First-principles data

Q: What does r²SCAN give for Al2SbP (P-4m2) (remark: doubtful)?
A: The one-third of the trace of the high-frequency dielectric tensor is 8.927 and the directionally averaged long-wavelength refractive index is 2.988.

Task: estimate the HSE06 result for Hf3Zr3GaBi2 (P-62m).
Answer: elastic stiffness constant C33 159.0 GPa, elastic stiffness constant C44 69.77 GPa, highest Γ-point phonon frequency of the simulation cell 275.3 cm⁻¹, Hill-averaged Poisson ratio 0.265, aggregate compressional wave velocity VP 4.299 km/s and transverse sound velocity vt of the polycrystalline aggregate 2.430 km/s

Q: What does PBEsol give for Cu2Ge (P4/nmm)?
A: The density of states within about 0.2 eV of the Fermi energy is 0.338 states/eV per atom.

Q: What does MACE-MPA-0 (machine-learned potential) give for a neutral Zn-on-Mg antisite (next to 8 Mg and 2 Zn) in BaMg11Zn (P-1) (26-atom cell, from the pure elements)?
A: The formation energy E_f is -0.1 eV.

Q: What does PBEsol give for the (110) facet of iron aluminum silicide (Fe₄Al₃Si) (P4/mmm) (4.0 Å film)?
A: The density of states within about 0.2 eV of the Fermi energy is 1.002 states/eV per atom and the highest spin moment of any atom is 1.998 μB.

Task: estimate the r²SCAN result for Ga incorporated on the Ni sublattice in inverse spinel Fe₂NiO₄ (Imma) (1 in 4).
Answer: ΔE_sub -2.1 eV

Task: estimate the PBEsol result for the (110) facet of intermetallic Y₂ScZn (P4mm) (4.8 Å film).
Answer: surface energy σ 1.1 J/m²

Q: What does HSE06 give for the (110) facet of intermetallic Sc₄ZrRu₅ (P4/mmm) (9.0 Å film)?
A: The work function Φ is 4.0 eV.

Q: What does PBEsol give for the (001) facet of intermetallic Pt₂Cu₁₃ (P1̄) (10.9 Å film)?
A: The density of states within about 0.2 eV of the Fermi energy is 0.340 states/eV per atom.

Q: What does r²SCAN+rVV10 give for Co incorporated on the Ni sublattice in intermetallic Ir₂NiCu₂Al₃ (Cmm2) (1 in 4)?
A: The density of states within about 0.4 eV of the Fermi energy is 0.474 states/eV per atom, the electron spin polarization in an energy window around EF is 0.67 %, the cell spin magnetic moment is 1.768 μB and the highest spin moment of any atom is 1.977 μB.

Task: estimate the r²SCAN result for intermetallic Nb₂Co₃Cu (Ama2).
Answer: E_form -0.1 eV per atom

Q: What does PBEsol give for BaSeS (Cc)?
A: The average S nearest-neighbor distance is 2.283 Å and the average Se nearest-neighbor distance is 2.283 Å.

Q: What does r²SCAN give for a neutral Al monovacancy (site 2 of 2) in scandium gallium aluminum nitride (Sc₂GaAl₂N₅) (Imm2) (50-atom cell)?
A: The computed largest energy gap near the Fermi level is 1.331 eV and the computed HOMO-LUMO gap is 0.421 eV.

Task: estimate the r²SCAN+SOC result for intermetallic NiAl₅ (I4/mcm).
Answer: density of states within about 0.4 eV of the Fermi energy 0.267 states/eV per atom

Task: estimate the HISS result for Lu incorporated on the Nb sublattice in intermetallic Nb₃Au (Pm3̄n) (1 in 24).
Answer: density of states within about 0.4 eV of the Fermi energy 0.827 states/eV per atom

Q: What does HISS give for a (001) film of IrGeSe (about 14 Å thick (on the ordered crystal's own axes), with Te for the outermost Se) (remark: doubtful: this k-mesh is coarse for a metal)?
A: The work function Φ is 4.8 eV.

Task: estimate the r²SCAN result for the (100) facet of intermetallic LaIr₂In₂ (I4/mmm) (4.3 Å film).
Answer: work function Φ 3.8 eV

Q: What does r²SCAN give for a neutral Hf vacancy (site 2 of 2) in Hf2ZrN2 (R3m) (35-atom cell, from the pure elements)?
A: The formation energy E_f is 3.3 eV.

Task: estimate the mBEEF result for N substituting for Ga (3-fold site) in FeGa3 (P42/mnm) (1 in 24) (remark: doubtful: it includes the strain energy of another functional's geometry).
Answer: ΔE_sub 3.2 eV

Q: What does OFR2 give for a neutral Al-on-Sr antisite in intermetallic Sr₂Pt₃NiAl₄ (P4̄m2) (30-atom cell)?
A: The density of states within about 0.4 eV of the Fermi energy is 0.527 states/eV per atom.

Q: What does r²SCAN give for Ga incorporated on the Al sublattice (site 3 of 4) in intermetallic NbMoCoAl₉ (P312) (1 in 27)?
A: The ΔE_sub is 0.4 eV.

Q: What does r²SCAN give for the (112̄0) facet of intermetallic Co₃PdNi (R3m) (8.9 Å film)?
A: The density of states within about 0.2 eV of the Fermi energy is 0.900 states/eV per atom, the electron spin polarization in an energy window around EF is -67.67 % and the highest spin moment of any atom is 2.089 μB.

Q: What does r²SCAN give for the (100) surface of Zr4NbN4 (I4/m) (3.5 Å film)?
A: The surface energy σ is 2.2 J/m².

Task: estimate the PBEsol result for the (010) surface of GdNbO4 (C2/c) (5.5 Å film).
Answer: surface energy σ 1.2 J/m²